Computed values

| crystal | system | functional | remark | result |
|---|---|---|---|---|
| HfO₂(1̄11) (monoclinic, hydroxylated, 2.3 terminal OH nm⁻² + 2.3 bridging OH nm⁻²) | O atom (bonded to H and C, and to Hf of the surface; donating an H bond to O) of intact adsorbed MeOH, surface concentration Γ = 0.76 nm⁻² | HSE06 ΔSCF on r²SCAN+rVV10 geometries | its lab check passed, but had no case like this | O 1s XPS binding energy referred to the vacuum level of the surface before adsorption and calibrated to a single measured peak 538.00 eV; O 1s binding energy shift relative to the substrate peak 2.80 eV |
| α-cristobalite SiO2(101) with 4.9 single silanols per nm² | O atom (in C8H11O2Si; bonded to C and Si; accepting an H bond from O; one of 2 alike) of the adsorbed product of the step O-H* + SiPh(OMe)3 → O-SiPh(OMe)2* + MeOH, coverage 0.61 per nm² | r²SCAN ΔSCF on r²SCAN+rVV10 geometries | its lab check passed, but had no case like this; the product may have lower forms | O 1s XPS binding energy referred to the vacuum level of the surface before adsorption and calibrated to a single measured peak 538.28 eV; O 1s binding energy shift relative to the substrate peak 0.31 eV; initial-state contribution to the O 1s core-level shift relative to the substrate peak 0.37 eV; O 1s core-level shift from the substrate line (final-state part only) -0.06 eV |
| hydroxylated α-Al₂O₃(0001) slab carrying 15.3 bridging OH groups per square nanometer of surface | surface O atom (bonded to H and 2 Al, and to Ga of the adsorbate; donating 2 H bonds to O; 0.1 Å above the adsorbate-free surface's top heavy atom) beside intact adsorbed GaMe3, surface concentration Γ = 0.73 nm⁻² | r²SCAN ΔSCF on r²SCAN+rVV10 geometries | its lab check passed, but had no case like this | O 1s XPS binding energy referred to the vacuum level of the surface before adsorption and calibrated to a single measured peak 536.04 eV; O 1s binding energy shift relative to the substrate peak 1.80 eV; initial-state contribution to the O 1s core-level shift relative to the substrate peak 1.51 eV; O 1s core-level shift from the substrate line (final-state part only) 0.29 eV |